compound; space group; system; theory; result
MgZnSe2; P-4m2; Pt on Zn's site, an ordered alloy; hybrid DFT (HSE06); "d_min(Pt–Se), q = +1 2.45 Å; Δr(Pt) from the lattice site, q = +1 0.01 Å; d_min(Pt–Se), q = 0 2.46 Å; Δr(Pt) from the lattice site, q = 0 0.34 Å; d_min(Pt–Se), q = -1 2.42 Å; Δr(Pt) from the lattice site, q = -1 0.91 Å"
orthorhombic Sb2Se3; -; Pt-on-Sb substitution (PtSb), 4c site, 6-fold coordinated by selenium, average site–Se distance 2.95 Å; hybrid DFT (HSE06); "d_min(Pt–Se), q = +3 2.44 Å; Δr(Pt) from the lattice site, q = +3 0.65 Å; d_min(Pt–Se), q = -1 2.43 Å; Δr(Pt) from the lattice site, q = -1 1.09 Å; d_min(Pt–Se), q = -3 2.43 Å; Δr(Pt) from the lattice site, q = -3 1.82 Å"